Simulation summary

DFT (LDA) gives Y3ZnGa2 (I4/mmm) (I4/mmm order with 56% unlike pairs) (remark: doubtful: it includes the strain energy of another functional's geometry) an E_f of -0.57 eV per atom. SCAN+rVV10 gives NiCuCl₆ (R3̄, #148) (remark: doubtful: it includes the strain energy of another functional's geometry) an E_f of -0.58 eV per atom. DFT (r2SCAN) gives TiRu₂Ni (I4̄m2, #119) an E_f of -0.26 eV per atom. PET-MAD-S 1.6 (machine-learned potential) gives Ta4Se3S5 (Cm) (Cm order with 58% unlike pairs) (remark: doubtful: it includes the strain energy of another functional's geometry) an E_f of -1.09 eV per atom. r²SCAN+D3(BJ) predicts that Mo2Se3Te (P-1) (P-1 order with 46% unlike pairs) has an E_f of -0.53 eV per atom. DFT (PBEsol) predicts that CaZnSn (P6₃/mmc, #194) has an E_f of -0.52 eV per atom. DFT (PBEsol) predicts that La₂Pd₂In (P4/mbm, #127) has an E_f of -0.82 eV per atom. SG4 predicts that silver hexafluorotantalate (P4₂/mcm, #132) has an E_f of -2.60 eV per atom.